Calculated properties

According to DFT (r2SCAN), a neutral Si vacancy (14-fold site) in MoHfSi4 in P4/mmm (supercell of 24 atoms) has a mean density of states in a window of roughly ±0.4 eV centred on EF of 0.387 states/eV per atom.

At the DFT (r2SCAN) level, Ni-site Ge in L10 FeNi (6.25% Ge substitution) shows a mean density of states in a window of roughly ±0.4 eV centred on EF of 0.588 states/eV per atom, a DOS spin polarization near EF of -51.26 %, a net μ_spin per cell of 54.84 μ_B and a largest local magnetic moment (spin contribution) of 2.945 μ_B.

At the TASK level, Al2Ga2Eu in I4/mmm (remark: doubtful: the run may have ended in a false, metastable or unconverged electronic or spin state) shows a mean density of states in a window of roughly ±0.4 eV centred on EF of 0.497 states/eV per atom, a DOS spin polarization near EF of 54.71 % and a largest local magnetic moment (spin contribution) of 6.560 μ_B.

According to DFT-PBEsol, V substituting for Ga in D019 Mn3Ga in P63/mmc (1 in 6) (remark: not the ground state; doubtful) has a mean density of states in a window of roughly ±0.4 eV centred on EF of 1.235 states/eV per atom, a DOS spin polarization near EF of -4.28 %, a net μ_spin per cell of 1.454 μ_B and a largest local magnetic moment (spin contribution) of 1.693 μ_B.

At the hybrid DFT (HSE06) level, a neutral C interstitial in GaSrSi in I4_1md (supercell of 30 atoms) shows a mean density of states in a window of roughly ±0.4 eV centred on EF of 0.307 states/eV per atom.

At the DFT-PBEsol level, Cu2Pd3Sb in P2/m shows a mean density of states in a window of roughly ±0.4 eV centred on EF of 0.367 states/eV per atom.

According to SOGGA11, a neutral Ge vacancy (site 3 of 15) in Ge15C in P1 (supercell of 32 atoms) has a mean density of states in a window of roughly ±0.4 eV centred on EF of 0.196 states/eV per atom.

According to HISS, Sn-site Sb in Sn3Zr5 in P6_3/mcm (site fraction 1/12) has a mean density of states in a window of roughly ±0.4 eV centred on EF of 0.438 states/eV per atom.

According to DFT (r2SCAN), a neutral In vacancy (next to 4 In and 8 Ti) in In3AgTi4 in I4/mmm (supercell of 32 atoms) has a mean density of states in a window of roughly ±0.4 eV centred on EF of 1.048 states/eV per atom.

At the r2SCAN+rVV10 level, Pt-site Ni (10-fold site) in Ga6Pt4Ca in P-6m2 (site fraction 1/12) shows a mean density of states in a window of roughly ±0.4 eV centred on EF of 0.353 states/eV per atom.

According to r2SCAN+rVV10, Ta10Ge5Si in I422 has a mean density of states in a window of roughly ±0.4 eV centred on EF of 0.365 states/eV per atom.

According to DFT-PBEsol, Ga-site Cd (site 1 of 3) in Ga3InAs3Sb in R3m (site fraction 1/12) has a mean density of states in a window of roughly ±0.4 eV centred on EF of 0.091 states/eV per atom.

According to DFT (r2SCAN), Ni-site Pd (next to 8 Fe and 4 Ni) in Ni3PtFe3 in I4mm (site fraction 1/15) has a mean density of states in a window of roughly ±0.4 eV centred on EF of 0.847 states/eV per atom, a DOS spin polarization near EF of -61.56 %, a net μ_spin per cell of 54.63 μ_B and a largest local magnetic moment (spin contribution) of 3.024 μ_B.

According to MS-B86bl, BiGaIn6 in P4/mmm has a mean density of states in a window of roughly ±0.4 eV centred on EF of 0.448 states/eV per atom.

According to DFT-PBEsol, Ta3WCu4Al4 in Cm has a mean density of states in a window of roughly ±0.4 eV centred on EF of 0.425 states/eV per atom.

According to PBEsol+D3(BJ), In5Cu in I4/mcm has a mean density of states in a window of roughly ±0.4 eV centred on EF of 0.390 states/eV per atom.

At the DFT (LDA) level, Ni3Sc2Si in P6_3/mmc shows a mean density of states in a window of roughly ±0.4 eV centred on EF of 0.632 states/eV per atom.

At the rVV10 level, CrMoW3N5 in P3m1 shows a mean density of states in a window of roughly ±0.4 eV centred on EF of 0.654 states/eV per atom.

According to DFT (r2SCAN), I substituting for Se in NiAs-type TiSe in P63/mmc (1 in 18) (remark: doubtful: the average over energy may be far from the value at the Fermi level itself, and can even change the other way) has a mean density of states in a window of roughly ±0.4 eV centred on EF of 0.718 states/eV per atom.

At the hybrid DFT (HSE06) level, Ti5Te4 in I4/m shows a mean density of states in a window of roughly ±0.4 eV centred on EF of 0.572 states/eV per atom.

According to DFT (r2SCAN), Ga-site Ge in Ga2AuSe4 in P-42m (site fraction 1/8) has a mean density of states in a window of roughly ±0.4 eV centred on EF of 0.419 states/eV per atom.

According to r2SCAN+rVV10+SOC, Pt2AgB in P21/m has a mean density of states in a window of roughly ±0.4 eV centred on EF of 0.261 states/eV per atom.

According to DFT-PBEsol, Pd-site Si in merenskyite (PdTe2) (site fraction 1/9) has a mean density of states in a window of roughly ±0.4 eV centred on EF of 0.432 states/eV per atom.

At the DFT-PBEsol level, a neutral Pd vacancy (site 2 of 5) in AuPd14Mn in P4/mmm (supercell of 32 atoms) shows a mean density of states in a window of roughly ±0.4 eV centred on EF of 1.355 states/eV per atom, a DOS spin polarization near EF of 2.92 %, a net μ_spin per cell of 11.33 μ_B and a largest local magnetic moment (spin contribution) of 4.049 μ_B.